Computed values

At the PBEsol ΔSCF on r2SCAN+rVV10 geometries level, an F atom (bonded to C; F-C 1.37 Å; one of 4 alike) of intact adsorbed hexafluorobutadiene on bare GaAs(110) (coverage 0.74 per nm²) (remark: its lab check passed, but had no case like this) shows a core-level F 1s binding energy (from the vacuum level of the adsorbate-free surface, calibrated to one measured line) of 691.59 eV.
According to r2SCAN-D4/SMD//B3LYP-D4 with 12 explicit outer waters, the aqueous equilibrium [Cu(H2O)6]²⁺ + C5H8NO2⁻ ⇌ [Cu(C5H8NO2)(H2O)3]⁺ + 3 H2O (ligand, in any protonation state: L-prolinate) (remark: the same calculation in ωB97M-V/SMD missed its lab check; the method's mean absolute error on like measurements is 2.9 log units) has a log10 of the binding constant at 25 °C of 14.5.